DFT results

1. K₂CsAt₃ [P3̄m1], (101̄0) slab, film thickness 13.5 Å: r²SCAN electron affinity 1.89 eV
2. α-CsReO4 [I41/amd], (001) surface, 14.7 Å film: HSE06@PBE electron affinity 2.67 eV
3. LaTlSeTe [R3m], (11-20) surface, 8.9 Å film: HSE12s+SOC electron affinity 2.77 eV
4. HfZrTiS₆ (hafnium zirconium titanium sulfide), Cl replacing S (ClS) (next to 2 Hf and 1 Zr) in a sheet, Cl doping level: 5.56%: HSEsol (remark: doubtful: the k-mesh, or the interpolation on it, may be too coarse) electron affinity 5.08 eV
5. MgBe₂P₂ (magnesium beryllium phosphide) [P3̄m1], (101̄1) slab, film thickness 14.0 Å: r²SCAN electron affinity 2.97 eV
6. AlSb (aluminum antimonide) [P4₂/mnm], (101) slab, film thickness 11.3 Å: GGA-PBEsol electron affinity 4.13 eV [lab value: AlSb (zincblende, F-43m): electron affinity 3.64 eV (300 K)]
7. IrIn₂BiO₈ (iridium indium bismuth oxide) [Cmmm], (010) slab, film thickness 6.9 Å: HSE06 (remark: not the ground state) electron affinity 5.86 eV
8. AlZnPS, (112̄0)-oriented film, ~13 Å thick, indexed on the ordered crystal's axes: TASK electron affinity 3.51 eV
9. Al2GeS [I-42d], (110) surface, 3.9 Å film: WC electron affinity 3.79 eV
10. CaBi₂O₄ (calcium bismuth oxide) [R3̄m], two-dimensional (2D) nanosheet, layer count 2: HSE06 electron affinity 1.63 eV
11. YbOBr [P4/nmm], two-dimensional (2D) nanosheet, layer count 3: HSE06+D3(BJ) (remark: 4f levels left out) electron affinity 2.35 eV
12. Ba2AlSiP [P21/m], (010) surface, 17.3 Å film: optPBE-vdW electron affinity 2.91 eV
13. Cd2SnO4 [C2/m], (100) surface, 10.0 Å film: HSE06 electron affinity 4.49 eV
14. ordered PtSe₁.₅Te₀.₅ [P2₁/m], two-dimensional (2D) nanosheet, 1-layer: r2SCAN+D3(BJ) electron affinity 4.86 eV
15. BaNiGe (barium nickel germanide) [Cmce], (001) slab, film thickness 3.9 Å: GGA-PBEsol electron affinity 3.84 eV
16. Ag2PdF4, (010) film, about 9 Å thick (on the ordered crystal's own axes): GGA-PBEsol electron affinity 4.79 eV
17. YWN₃ (yttrium tungsten nitride) [Ama2], (100) slab, film thickness 7.5 Å: r2SCAN+SOC electron affinity 2.27 eV
18. SrTcO₃ (strontium technetium oxide) [C2/m], (100) slab, film thickness 12.2 Å: HSE06 electron affinity 2.49 eV
19. Ga₆P₅Sb [Cm], (010) slab, film thickness 5.9 Å: HSE06 electron affinity 4.65 eV
20. LaVO₄ (lanthanum vanadium oxide) [I4₁/a], (001) slab, film thickness 8.9 Å: WC electron affinity 3.63 eV
21. ordered Ga₀.₆Al₀.₄P [Imm2], (100) slab, film thickness 7.7 Å: HSEsol electron affinity 4.06 eV
22. Zr₄SnSe₁₀ (zirconium tin selenide) [C2/m], two-dimensional (2D) nanosheet, 1-layer: HSE06+D3 electron affinity 5.23 eV
23. SnH₂F₂ [P2₁], two-dimensional (2D) nanosheet, 1-layer: LDA electron affinity 2.18 eV
24. RbCaCl3 [P4/mbm], (100) surface, 7.4 Å film: r²SCAN electron affinity 1.49 eV
25. CaPb₂Br₆ (calcium lead bromide), Te replacing Br (TeBr) (next to 3 Pb) in a sheet, 1/18 substitution: GGA-PBEsol (remark: doubtful) electron affinity 6.19 eV
26. Cs₂TlSb (cesium thallium antimonide) [Imm2], (010) slab, film thickness 9.4 Å: r²SCAN electron affinity 1.84 eV
27. CsMnVCl₆ (cesium manganese vanadium chloride) [P312], (112̄0) slab, film thickness 6.3 Å: r²SCAN electron affinity 5.02 eV
28. La₂SnO₅ (lanthanum tin oxide) [Pbam], (010) slab, film thickness 9.7 Å: PBEsol+D3 electron affinity 1.96 eV
29. In2B2PAs3 [Cm], (010) surface, 7.5 Å film: r²SCAN electron affinity 4.01 eV
30. MgCd2Se3 [P-3m1], (11-20) surface, 7.9 Å film: MS2 electron affinity 4.54 eV
31. ordered BeHg₀.₅Zn₀.₅Se₂ [Cm], (010) slab, film thickness 5.8 Å: r²SCAN electron affinity 3.84 eV
32. CuC₄N₂H₄Cl₂, Zn replacing Cu (ZnCu) in a sheet, 1/4 substitution: GGA-PBEsol electron affinity 4.88 eV